Si, defect pair of Fe in an interstitial position and Ga on a lattice site, charge 0, spin 3/2, about C3v symmetry, nucleus: Si with 1 Ga at 2.33 Å and 3 Si at 2.34 Å, 4.82 Å from the atom with the most spin | PBEsol on HSE06 geometries (remark: the isotropic part lacks core polarization) | Si-29 contact hyperfine constant: -3.92 MHz | axial spin-dipolar term b of the ²⁹Si A-tensor (A∥ = a_iso + 2b): -1.70 MHz